Calculated properties

According to PET-OMat-S (machine-learned potential), a Va$_\text{Mg}$[0] center (next to 1 Ca, 10 Mg and 1 Zr) in hexagonal CaMg$_{14}$Zr (space group P-6m2) (32-atom cell, from the pure elements) has a formation energy of 0.71 eV. According to TASK, a sheet of rhombohedral CdAt$_{2}$ (space group R-3m) (1 layer) has an ionization energy of 6.14 eV. According to MACE-MPA-0 (machine-learned potential), a Sb$_\text{Cu}$[0] center in hexagonal EuCuSb (space group P6$_{3}$/mmc) (24-atom cell, from the pure elements) has a formation energy of 1.03 eV. At the LDA level, the tetragonal Mg$_{2}$ZnN$_{2}$(1 0 0) surface (space group I4/mmm) (6.3 Å film) shows a work function of 3.60 eV. At the HSE06 level, the rhombohedral Zr$_{6}$AlO(11-20) surface (space group R-3) (4.2 Å film) shows a work function of 3.53 eV. At the PBEsol level, substitutional vanadium on the Ti site in tetragonal TiW$_{7}$ (space group P4/mmm) (1 in 4) shows a density of states within about 0.4 eV of the Fermi level of 0.421 states/eV per atom. According to r²SCAN, trigonal Ti$_{3}$Pt$_{2}$NiGe$_{3}$ (space group P3m1) has a computed band gap of 0.91 eV. At the HSE06 level, a Va$_\text{Ge}$[0] center in monoclinic GeSi$_{3}$C$_{3}$Sn (space group Pm) (32-atom cell) shows a density of states within about 0.4 eV of the Fermi level of 0.045 states/eV per atom. At the MACE-MPA-0 (machine-learned potential) level, a Sc$_\text{Ti}$ center in trigonal TiSn$_{2}$S$_{2}$Se$_{4}$ (space group P-3m1) (1 in 4) (remark: doubtful: it includes the strain energy of another functional's geometry) shows a substitution energy of -0.80 eV. At the PBEsol level, a Sb$_\text{Ca}$ center in orthorhombic CaMoO$_{3}$ (25% Sb) shows a density of states within about 0.4 eV of the Fermi level of 0.489 states/eV per atom. According to HSE06, the tetragonal Hf$_{3}$Mn$_{2}$Ir(1 1 0) surface (space group P4/mmm) (8.9 Å film) has a net magnetic moment of 0.54 μB/atom. At the MACE-MPA-0 (machine-learned potential) level, tetragonal Mg$_{4}$Au$_{5}$Al (space group P4/mmm) shows a formation energy of -0.55 eV/atom. According to GAM, the hexagonal Bi$_{3}$Se$_{3}$O(0001) surface (space group P6$_{3}$/m) (15.1 Å film) has a density of states within about 0.2 eV of the Fermi level of 0.435 states/eV per atom. At the r²SCAN level, the tetragonal AgHg$_{2}$AlS$_{4}$(1 0 0) surface (space group I-42m) (11.5 Å film) shows an electron affinity of 5.01 eV. At the MACE-MPA-0 (machine-learned potential) level, the monoclinic Sr$_{3}$In$_{4}$Al$_{2}$(0 1 0) surface (space group C2/m) (9.7 Å film) shows a surface energy of 0.65 J/m2. According to TM, a P$_\text{Al}$[0] center (site 1 of 6) in trigonal Al$_{3}$NP$_{2}$ (space group P3m1) (48-atom cell, from the pure elements) (remark: doubtful: it includes the strain energy of another functional's geometry) has a formation energy of 2.15 eV. At the r²SCAN+D3(BJ)-ATM level, monoclinic Zr$_{8}$NO$_{3}$ (space group C2/m) shows a density of states within about 0.4 eV of the Fermi level of 0.411 states/eV per atom. According to PBEsol+DMFT, the (110) surface of CrIrAl2 (space group Fm-3m) (4.2 Å film) has a computed band gap of 0.00 eV. According to r²SCAN, Ir3Zn (space group I4/mmm) has a density of states within about 0.2 eV of the Fermi level of 0.522 states/eV per atom and a mean Fermi velocity of 4.908 10⁵ m/s. At the LDA level, Zr2CuAuIn2 (space group P-4m2) (remark: doubtful: it includes the strain energy of another functional's geometry) shows an energy of mixing from ZrAuIn and ZrCuIn in the F-43m structure of 13.54 meV/atom. At the r²SCAN level, a (110) film of Ru$_{3}$PtGeSi$_{3}$ (about 11 Å thick) shows a computed band gap of 0.00 eV. At the PET-MAD-S 1.6 (machine-learned potential) level, trigonal RaCd$_{2}$As$_{2}$ (space group P-3m1) shows a bulk modulus of 45 GPa. At the HSE06+D3(BJ) level, a sheet of tetragonal Ca$_{2}$FeO$_{3}$Br (space group P4/nmm) (1 layer) (remark: not the ground state; doubtful) shows an electron affinity of 4.38 eV. At the LDA level, a sheet of Zr2SeTe3 (space group P-3m1) (2 layers) shows a density of states within about 0.2 eV of the Fermi level of 0.210 states/eV per atom. At the HSE06 level, a Co$_\text{Bi}$ center in tetragonal scheelite BVO (1 in 4) (remark: doubtful: it includes the strain energy of another functional's geometry) shows a substitution energy of 1.84 eV. According to HSE06, the monoclinic Sr$_{8}$RhAu$_{2}$(0 1 0) surface (space group C2/m) (9.6 Å film) has a density of states within about 0.2 eV of the Fermi level of 0.504 states/eV per atom. At the PBEsol level, a Sb$_\text{P}$[0] center (site 3 of 4) in monoclinic Ga$_{7}$P$_{4}$Sb$_{3}$ (space group Cm) (42-atom cell) shows a computed gap between filled and empty levels of 0.000 eV. At the r²SCAN level, the monoclinic Ta$_{2}$NbMo$_{8}$(1 0 0) surface (space group C2/m) (7.8 Å film) shows a mean distance to the nearest neighbour of 2.671 Å, a distance between the film's outermost nuclei of 6.717 Å and a shortest distance between two atoms of 2.636 Å. According to r²SCAN+rVV10, rhombohedral zinc silicon nitride (space group R3m) has a computed widest gap near the Fermi level of 1.151 eV and a computed gap between filled and empty levels of 1.151 eV. At the HSE06 level, a neutral C interstitial in VPd6Sb (space group P4/mmm) (32-atom cell, from the pure elements) (remark: doubtful: it includes the strain energy of another functional's geometry) shows a formation energy of 2.70 eV. According to PET-OMat-S (machine-learned potential), the rhombohedral CdSnAsSb(11-20) surface (space group R3m) (4.4 Å film) has a surface energy of 0.33 J/m2. According to PET-OMat-S (machine-learned potential), the rhombohedral ScZrPSe(11-20) surface (space group R3m) (3.7 Å film) has a surface energy of 1.05 J/m2.